Computed values

formula, functional, remark, point-defect segregation energy from bulk CuAl2 (negative if exothermic) [eV]
diffusion of the pair of substitutional Si and a vacancy on Al sites along the (101)[010] symmetric tilt grain boundary in θ-CuAl2, DFT-PBEsol, not checked against measurements; a lower structure of the clean boundary exists, -0.58